DFT results

crystal	case	theory	remark	maximum depth d_max of H below the topmost host atom (negative above it) [Å]	smallest projectile–H internuclear distance during the collision [Å]	smallest projectile–Si internuclear distance during the collision [Å]	maximum Si recoil energy in the slab [eV]	maximum H recoil energy in the slab [eV]
(2×1)-reconstructed silicon (100) surface with one hydrogen atom bonded to each dimer atom	one impact of a neutral 25 eV H atom, straight down the normal, aimed 1.92 Å off the Si atom sitting 1.2 Å below the top and 0.14 Å off the Si atom sitting 2.5 Å below the top, slab at 0 K	r2SCAN molecular dynamics	the pseudopotentials make the closest collision's repulsion too low; one trajectory, not a mean	1.80	0.52	0.69	3.13	1.37